Formula; Case; Functional; Remark; Result
SiHCl2 adsorbed on the Si-terminated (10-12) face of TaSi2 after preadsorption of 7.9 CH3 species per nm²; 1.53 nm² of surface per periodic cell; RPBE//rev-vdW-DF2; "the same calculation in rev-vdW-DF2 missed its lab check on clean surfaces; the surface itself rearranges; the layer rearranges into a higher form than its reference, and a lower one may exist; an adsorbed state may be short-lived; the layer has a lower arrangement that the search missed"; "formation energy referenced to gas-phase HCl, SiH4 and H2 -0.03 eV; adsorption energy relative to that on the clean surface (positive = destabilized) 1.48 eV"
oxygen interstitial close to the amorphous HfO2/amorphous InGaZnO4 interface; 0.7 Å into the amorphous InGaZnO4 from interface 1, bonded to 1 In + 1 O at charge +1, bonded to 1 Ga + 1 In + 1 Zn at charge -2, Fermi level at the VBM of amorphous InGaZnO4, against O2 molecules; hybrid DFT (HSE06); "one site in one model; the defect moves or rebonds away from this site; its depth differs with its charge; not checked against measurements"; E_f (q = -1) 3.64 eV
tin substituting for gallium near the interface of amorphous HfO2 on amorphous InGa3Zn2O8; 0.4 Å into the amorphous InGa3Zn2O8 from interface 2, at a site bonded to 4 O, Fermi level at the VBM of amorphous InGa3Zn2O8, against grey Sn and α-Ga; hybrid DFT (HSE06); "one site in one model; a hybrid's energy for a metal is a doubtful reference; not checked against measurements"; "E_f (q = +1) -0.66 eV; E_f (q = 0) 2.73 eV"
IrO(acac)* on Ir(100); acac: acetylacetonate; optB88-vdW//rev-vdW-DF2; the same calculation in rev-vdW-DF2 missed its lab check; energy of formation from Ir(s), CH4(g), H2O(g) and H2(g) 4.68 eV
SiH2Cl* on Si-terminated tetragonal MoSi2(112) with I* preadsorbed at 5.6 nm⁻²; 1.24 nm² of surface per periodic cell; optB88-vdW//rev-vdW-DF2; "the same calculation in rev-vdW-DF2 missed its lab check on clean surfaces; the surface itself rearranges; the layer rearranges into a higher form than its reference, and a lower one may exist; an adsorbed state may be short-lived; the search may have missed a lower arrangement of the layer"; "formation energy referenced to gas-phase SiH4, HCl and H2 -0.73 eV; adsorption energy relative to that on the clean surface (positive = destabilized) 1.00 eV"
COOH adsorbed on Ti5Si3(0001) exposing both Si and Ti atoms; -; optB88-vdW//rev-vdW-DF2; "the same calculation in rev-vdW-DF2 missed its lab check; the program warned about an electronic state"; formation energy referenced to gas-phase H2O, CH4 and H2 -0.03 eV
self-trapped holes (a peroxide at charge +2) in amorphous In-Ga oxide (In:Ga = 1:5); on atoms within a few Å of an O site at the top of the valence band, originally bonded to Ga at 1.77 Å, Ga at 1.78 Å, Fermi level at the conduction band minimum, against the perfect film; DD-PBE0; "a learned potential made the glass; not checked against measurements, and a related check on crystals missed; a single hole may be bound too weakly; one site in one model"; E_f (q = +1) 2.81 eV
Ru(PF3) on Si-precovered (14.4 Si/nm²) Ru/Si-terminated CsCl-type RuSi(110); 0.97 nm² of surface per periodic cell; r2SCAN+rVV10//rev-vdW-DF2; "the same calculation in rev-vdW-DF2 missed its lab check on clean surfaces; an adsorbed state may be short-lived"; "energy of formation from Ru(s), HF(g), PH3(g) and H2(g) -4.05 eV; adsorption energy relative to that on the clean surface (positive = destabilized) -2.49 eV"
O at an interstitial site in amorphous In-Ga oxide (In:Ga = 1:1 at. ratio); where the defect of charge 0 is a peroxide species, first O coordinated to Ga at 1.91 Å and In at 2.38 Å, second to In at 2.12 and 2.13 Å, E_F at the bottom of the conduction band, with respect to 1/2 O2; hybrid DFT (HSE06); "a learned potential made the glass; not checked against measurements, and a related check on crystals missed; a single hole may be bound too weakly; one site in one model"; E_f (q = -1) 0.71 eV
oxygen vacancy near the a-La2O3/a-HfO2 interface; site with 3 Hf and 1 La neighbors in amorphous HfO2, 1.2 Å away from interface 2, electron chemical potential at the a-La2O3 VBM, with respect to O2 molecules; HISS; "one site in one model; not checked against measurements"; "E_f (q = +1) 2.24 eV; E_f (q = 0) 6.66 eV"
Al(CH3)2 adsorbed on Al-terminated Al3Ti(110) precovered with 3.6 CH3CH(CH3)O per nm²; 1.4 nm² cell; rev-vdW-DF2; "this method missed its lab check on clean surfaces; the layer rearranges into a higher form than its reference, and a lower one may exist; an adsorbed state may be short-lived"; "formation energy (reference species: Al(s), CH4(g), H2(g)) 0.63 eV; adsorption energy relative to that on the clean surface (positive = destabilized) 0.16 eV"
Ti(N(CH3)2)2Cl adsorbed on Si/Ti-terminated C54-TiSi2(131) (axes a < b < c); -; RPBE//rev-vdW-DF2; the same calculation in rev-vdW-DF2 missed its lab check; energy of formation from Ti(s), CH4(g), NH3(g), HCl(g) and H2(g) 0.50 eV
SiH3SiHSiH3/Mo3Si(110) (Si-terminated, Si precoverage 8.9 nm⁻²); 1.35 nm² of surface per periodic cell; r2SCAN+rVV10//rev-vdW-DF2; the same calculation in rev-vdW-DF2 missed its lab check on clean surfaces; energy of formation from SiH4(g) and H2(g) -1.09 eV
interstitial O in amorphous In-Ga-Zn oxide (In:Ga:Zn = 1:3:6); at a site where it rests at charge 0 as a peroxide ion, with O bonded to Zn at 1.92 Å, Zn at 1.95 Å, Zn at 2.24 Å, and O bonded to Zn at 1.98 Å, Zn at 2.10 Å, Fermi level at the conduction band minimum, against ½O2; DD-PBE0; "a learned potential made the glass; not checked against measurements, and a related check on crystals missed; one site in one model; includes a lasting rearrangement of the glass"; E_f (q = -2) -2.58 eV
CH3NC(CH3)N adsorbate on NiAl(100), Al-terminated; -; optB88-vdW//rev-vdW-DF2; the same calculation in rev-vdW-DF2 missed its lab check; formation energy referenced to gas-phase CH4, NH3 and H2 0.70 eV
Sn on In's site near the interface of amorphous Al2O3 on amorphous In3GaZn2O8; 6.6 Å into the amorphous In3GaZn2O8 from interface 1, at a site bonded to 6 O, Fermi level at the VBM of amorphous In3GaZn2O8, against grey Sn and tetragonal In; DFT (r2SCAN); "one site in one model; not checked against measurements"; E_f (q = +1) -1.65 eV